{"compound": "K2MoF6", "space_group": "P-3m1, #164", "method": "r2SCAN+U", "enthalpy of formation [eV atom⁻¹]": -3.0}
{"compound": "YInO3", "space_group": "R-3, #148", "method": "DFT (r2SCAN)", "modulus of rigidity [GPa]": 62, "elastic modulus [GPa]": 165}
{"compound": "spinel ZnIn2O4", "system": "temperature: 300, mass of: In, mass: 27.0", "method": "Boltzmann equation in r2SCAN, with In's mass set to 27", "average lattice thermal conductivity at 300 K (BTE, r2SCAN) with the atomic mass of one element changed [W/m·K]": 19.02, "largest eigenvalue of κ_lat (r2SCAN, phonon BTE, T = 300 K, one element's mass altered) [W/m·K]": 19.02, "smallest principal component of the lattice thermal conductivity tensor at 300 K from the Boltzmann transport equation with r²SCAN and a modified mass for one element [W/m·K]": 19.02, "lattice thermal conductivity anisotropy κ_max/κ_min at 300 K with one element's mass changed (BTE, r2SCAN)": 1.00, "direction-averaged κL at 300 K without isotope scattering (r2SCAN phonon BTE, modified atomic mass for one element) [W/m·K]": 19.28, "mean fractional linewidth ⟨Γ/ω⟩ at T = 300 K from the phonon BTE (r2SCAN, one element assigned a different mass) [%]": 1.52}
{"compound": "TiSnSi", "space_group": "C2/c, #15", "method": "DFT (PBEsol)", "computed VBM–CBM gap [eV]": 0.0}